DFT results

compound	symmetry	case	method	remark	result	expt.
W₂ReO₉ (tungsten rhenium oxide)	P3̄m1	-	LAK	-	DOS within ~0.4 eV of EF 0.147 states/eV per atom	-
TaWSi₄ (tantalum tungsten silicide)	Cmmm	(010)-oriented surface, 15.9 Å thick film	PBEsol	-	vacuum work function 4.3 eV	-
MgZn₂Te₃ (magnesium zinc telluride)	Pmm2	Znᵢ⁰ center, 24-atom supercell, referenced to the pure elements	PBE	-	energy of formation 1.6 eV	-
Cu₂O (copper oxide)	Pn3̄m	(111)-oriented surface, 9.8 Å thick film	PBE+D3	doubtful: it includes the strain energy of another functional's geometry	surface energy γ 1.1 J/m^2	-
GaGe₈Si₃	P1	large pair separation	PBE	-	a-axis length 8.062 angstrom; b 8.020 angstrom; length of lattice vector c 10.68 angstrom; d_min(Ga–Ga) 4.684 angstrom	-
ZrP2O7	Pa-3	-	SevenNet-0 (machine-learned potential)	-	heat of formation -2.7 eV per atom	-
WNbTe₂Se₂	-	two-dimensional (2D) nanosheet	MACE-MPA-0 (machine-learned potential)	-	E_mix (reference: NbWSe₄ and NbWTe₄ sheets of the same type) 0.446 meV/atom	-
rock-salt HfN	-	-	revPBE	doubtful: it includes the strain energy of another functional's geometry	heat of formation -1.6 eV per atom	formation enthalpy = -368.84 kJ/mol (298 K)
Mg₃STe₂	C2/m	-	PET-OMat-S (machine-learned potential)	-	V/N 24 A^3/atom	-
V₂ZrO₆H₂	P3̄m1	-	MACE-MPA-0+D3(BJ) (machine-learned potential)	doubtful: it relaxed to a cell whose proportions differ from the given one's by over 8%	incompressibility 43 GPa	-
breithauptite (NiSb)	P63/mmc	Sn substituting for Sb, 1 in 16	r2SCAN+SOC	doubtful: it includes the strain energy of another functional's geometry	energy of substitution 0.0 eV	-
BVS₄	I4̄	Mo_V center, 1 in every 5 substituted	PBE	doubtful: it includes the strain energy of another functional's geometry	energy of substitution 0.7 eV	-
Ba₂TiMnSb₄ (barium titanium manganese antimonide)	I4̄m2	-	PBE	doubtful	DOS within ~0.2 eV of EF 0.523 states/eV per atom; near-EF spin polarization -79.74 %; maximum spin magnetic moment on a single atom 3.619 μ_B	-
Nb₂Ti₂C₃N	I4/mmm	-	PBEsol	-	heat of formation -1.0 eV per atom	-
Ru₄GeSi₃	R3	V_Si⁰ center, 32-atom supercell, referenced to the pure elements	r²SCAN	-	energy of formation 3.0 eV	-
full-Heusler GaZrCo₂(110) surface	-	6.3 Å thick film	PBEsol	-	vacuum work function 4.2 eV	-
SnGeS₄	-	two-dimensional (2D) nanosheet	HSE03	-	EA 5.3 eV	-
GaAl₂P₃ (gallium aluminum phosphide)	Imm2	-	PBEsol	-	a-axis length 3.862 angstrom; b 11.59 angstrom; length of lattice vector c 5.459 angstrom; density 2.946 g/cm³; mean nearest-neighbor separation 2.362 angstrom; shortest nearest-neighbor distance 2.360 angstrom	-
WTiIr₂O₈ (tungsten titanium iridium oxide)	Immm	Hᵢ⁰ center, 24-atom supercell, referenced to the pure elements	PBE	doubtful: it includes the strain energy of another functional's geometry	energy of formation 0.2 eV	-
WReCo2P2	Pmn21	(100) surface, 5.7 Å film	PBE	-	vacuum work function 4.8 eV	-
NaMnSb (sodium manganese antimonide)	P4/nmm	V_Mn⁰ center, periodic cell with 24 atoms	PW91	-	total magnetic moment per cell 3.003 μ_B; maximum spin magnetic moment on a single atom 3.955 μ_B	-
cubic BaSnO3	Pm-3m	-	PBEsol0	-	computed largest Eg near the Fermi energy 2.723 eV; computed energy gap between occupied and unoccupied states 2.723 eV	band gap = 3.1 eV (perovskite)
wurtzite GaN	P63mc	(10-10) surface, 11.2 Å film	PW91	-	computed Eg 1.5 eV	bulk GaN (P63mc): band gap = 3.39 eV (300 K)
intermetallic Ti₃Al₅	Pmmm	Pb_Al center (site 1 of 4), 1 in every 20 substituted	PBEsol	-	a-axis length 3.909 angstrom; b 4.011 angstrom; length of lattice vector c 8.108 angstrom; average of the 12 shortest interatomic distances from the doping site 2.901 angstrom; change in cell volume per atom 1.579 %	-
lonsdaleite (C)	P63/mmc	(0001) surface, 6.2 Å film, hydrogen-capped	r²SCAN	-	computed Eg 3.0 eV	bulk C (phase not stated): band gap = 5.2 eV
TiZrCSe	R3m	Ti_Zr⁰ center, 28-atom supercell, referenced to the pure elements	PBEsol	-	energy of formation 0.4 eV	-
intermetallic Mg₇Li	P6̄m2	Ag_Mg center (site 2 of 3), 1 in every 21 substituted	PBEsol	-	DOS within ~0.4 eV of EF 0.382 states/eV per atom	-
beta-Si₃N₄(0001) surface	-	5.9 Å thick film	PBE+D3(BJ)	doubtful: it includes the strain energy of another functional's geometry	surface energy γ 2.9 J/m^2	Si3N4 (phase not stated): mean surface energy = 1.8 J/m² (clean powder surface)
intermetallic AuNiSn	-	thin (001)-oriented layer, thickness of about 12 Å, with substitution of the outermost Sn by In	PBEsol	-	vacuum work function 4.2 eV	-
TaWS₄ (tantalum tungsten sulfide)	P6̄m2	Nb_Ta center, +1% biaxial strain in the (0001) plane, 1/4 doping	PBE+D3(BJ)	-	energy of substitution 0.0 eV	-
Cd₄Te₃Se	P4̄3m	-	SevenNet-l3i5 (machine-learned potential)	-	modulus of rigidity (Hill average) 12.34 GPa; Hill-averaged Young's modulus 33.24 GPa; mixing enthalpy with respect to F4̄3m CdTe and F4̄3m CdSe 10.69 meV/atom; Hill-averaged Poisson ratio 0.346; polycrystalline longitudinal elastic wave velocity vl 3.107 km s⁻¹; speed of sound (shear waves, polycrystal) 1.507 km s⁻¹	-
Cu5Al	P2/m	(001) surface, 6.3 Å film	PBE	-	surface energy γ 1.3 J/m^2	-